Calculated properties

When an O vacancy with added 2 F near the interface of amorphous SiO2 on amorphous InGaZnO4 (model 2) (distance from interface 1 into the amorphous InGaZnO4: 3.2 Å) is calculated with r²SCAN (remark: one site in one model; includes a wider rearrangement of the stack; not checked against measurements), the total energy gain from adding 2 free F atoms, charge state 0 throughout is 10.13 eV and the Eb relative to 2 free F atoms (positive if bound), EF at the CBM of a-InGaZnO4 is 10.13 eV.